Calculated properties

Compound & Space group & Case & Theory & Result \\
\hline
orthorhombic PtY4Se3 & Cmmm, No. 65 & - & DFT-r2SCAN & volume-specific absorption cross-section σ_abs/V of a small sphere in H₂O (400–700 nm) 18 μm²/μm³; volume-specific absorption cross-section σ_abs/V of a small sphere in H₂O (700–1350 nm) 16 μm²/μm³ \\
monoclinic NpAgO4 & P2_1/c, No. 14 & 237Np Mössbauer resonance & DFT-r2SCAN & Np Mössbauer isomer shift with respect to NpAl2 -73 mm/s \\
trigonal Ga2Cu2MgLa & P-3m1, No. 164 & - & DFT-r2SCAN & free-carrier plasma frequency 4.72 eV; vF,rms 5.38 ×10⁵ m/s; ρ0 × λ 12.7 ×10⁻¹⁶ Ω m²; ωp,min 3.64 eV; maximum plasma energy ħω_p 5.18 eV; electrical resistivity times electron mean free path (ρ·λ) for transport along the best axis 11.1 ×10⁻¹⁶ Ω m² \\
SbCl4F & I-4 & - & r2SCAN+rVV10 & average Bader charge of Sb 2.59 e; average Bader charge of Cl -0.46 e; average Bader charge of F -0.76 e \\